C-type yttrium(III) oxide, B(O) center by DD-RSH-CAM (remark: a further charge may be stable) -> highest stable charge state 5 e
ceria (CeO2) (Fm-3m), Ti on Ce's site by HSE06 (remark: this method missed its lab check) -> highest stable charge state 4 e, lowest stable defect charge state 0.00 e
zinc monoxide, Ge(Zn) center by r2SCAN with HSE06 band edges (remark: a further charge may be stable) -> highest stable charge state 2 e, lowest stable defect charge state 0.00 e
rutile TiO2 (P42/mnm), interstitial Mn by DD-RSH-CAM (remark: a lower state may be missing; a further charge may be stable; this method missed its lab check) -> highest stable charge state 7 e, lowest stable defect charge state 0.00 e
rhombohedral yttrium oxide fluoride, Ti(Y) center by HSE06 (remark: this method missed its lab check) -> highest stable charge state 1 e, lowest stable defect charge state -1 e
B-niobia, S(O) center, 8f Wyckoff site, 2 Nb neighbours, mean distance 1.94 Å by DD-RSH-CAM (remark: a further charge may be stable) -> highest stable charge state 6 e, lowest stable defect charge state 0.00 e
orthorhombic disilicon dinitride oxide (Cmc2₁), H(N) center by DD-RSH-CAM -> highest stable charge state 2 e, lowest stable defect charge state -2 e
diamond (carbon), Nᵢ center by r2SCAN with HSE06 band edges (remark: a lower state may be missing) -> highest stable charge state 1 e, lowest stable defect charge state -1 e
cubic ordered InAs₀.₂₅P₀.₇₅ (P4̄3m), Alᵢ center, chemically ordered alloy by HSE06 (remark: a further charge may be stable; a lower state may be missing; this method missed its lab check) -> highest stable charge state 3 e, lowest stable defect charge state 0.00 e
monoclinic ordered Ga₀.₁₂₅Al₀.₈₇₅N (Cm), Znᵢ center, chemically ordered alloy by r2SCAN with HSE06 band edges (remark: a lower state may be missing) -> highest stable charge state 2 e
cadmium(II) telluride, Au(Cd) center by r2SCAN+rVV10 with HSE06 band edges (remark: a further charge may be stable; this method missed its lab check) -> highest stable charge state 0.00 e, lowest stable defect charge state -1 e
zircon-type hafnium(IV) silicate, P(Hf) center by DD-RSH-CAM (remark: this method missed its lab check) -> highest stable charge state 1 e, lowest stable defect charge state -3 e
rhombohedral IGZO (ZnInGaO4) (No. 160), potassium atom occupying a zinc lattice site by HSE06 (remark: a lower state may be missing; a charge may not be stable; the carriers may be the host's own; a further charge may be stable; not checked against measurements) -> highest stable charge state 1 e
cristobalite-like germanium(IV) selenide (I4̄2d), W(Ge) center by HSE06 (remark: a charge may not be stable; a further charge may be stable) -> highest stable charge state 2 e
monoclinic hafnium dioxide, Asᵢ center by HSE06 (remark: a lower state may be missing; this method missed its lab check) -> highest stable charge state 5 e, lowest stable defect charge state -3 e
zinc blende Ge₀.₅Si₀.₅ (F4̄3m), Mg(Ge) center by DD-RSH-CAM -> highest stable charge state 0.00 e, lowest stable defect charge state -2 e
α-Al2O3 (R-3c), Sb on Al's site by r2SCAN with HSE06 band edges (remark: a further charge may be stable) -> highest stable charge state 2 e
4H-SiC (P63mc), Sc on Si's site, on the 2a site with 4 C neighbours at a mean 1.88 Å by r2SCAN with HSE06 band edges (remark: a further charge may be stable; this method missed its lab check) -> highest stable charge state 0.00 e, lowest stable defect charge state -1 e
aluminium arsenide, Ag(Al) center by HSE06 (remark: a further charge may be stable) -> highest stable charge state 0.00 e, lowest stable defect charge state -2 e
ordered inverse spinel SnZn₂O₄ (P4₁22), B substituting for Zn, on the 4a site with 6 O neighbours at a mean 2.13 Å by HSE06 (remark: a further charge may be stable; this method missed its lab check) -> highest stable charge state 1 e, lowest stable defect charge state 0.00 e
corundum-type gallia, Nb(Ga) center by r2SCAN with HSE06 band edges (remark: a further charge may be stable) -> highest stable charge state 2 e, lowest stable defect charge state 1 e
free-standing 1T-HfS₂ monolayer with Mn at the Hf site by HSE06 -> most positive stable charge state 0.00 e, lowest thermodynamically stable charge state -2 e
2H-MoTe2 (P63/mmc), As on Te's site by DD-RSH-CAM (remark: a further charge may be stable; this method missed its lab check) -> highest stable charge state 0.00 e, lowest stable defect charge state -1 e
an adatom of Ni on free-standing monolayer GaSe by HSE06 -> most positive stable charge state 1 e, lowest thermodynamically stable charge state -1 e